Task: estimate the DFT-HSE06 result for NiSrO$_3$ (10$\bar{1}$0) [No. 186] (film 9.3 angstroms in thickness).
Answer: nearest-neighbor distance averaged over all atoms 1.984 angstrom, vertical distance between the film's topmost and bottommost nuclei 7.543 angstrom and shortest nearest-neighbor distance 1.839 angstrom

Q: What does DFT-PBEsol give for a thin (100)-oriented layer of CuAg$_8$ (~9 Å thick ({731} of the parent cubic lattice), outermost Ag replaced by Pd)?
A: The nearest-neighbor distance averaged over all atoms is 2.677 angstrom, the vertical distance between the top and bottom atoms is 8.210 angstrom and the distance from a substituted site to the nearest host atom in the film is 2.549 angstrom.

Task: estimate the DFT-HSE06 result for Zn$_2$BeSeTe$_2$ (11$\bar{2}$0) [No. 156] (film 4.1 angstroms in thickness).
Answer: nearest-neighbor distance averaged over all atoms 2.365 angstrom, vertical distance between the film's topmost and bottommost nuclei 2.822 angstrom and shortest nearest-neighbor distance 2.148 angstrom

Q: What does DFT-r2SCAN give for AgBS$_2$ (001) [No. 15] (film 11.6 angstroms in thickness)?
A: The nearest-neighbor distance averaged over all atoms is 1.997 angstrom, the vertical distance between the film's topmost and bottommost nuclei is 10.69 angstrom and the shortest nearest-neighbor distance is 1.736 angstrom.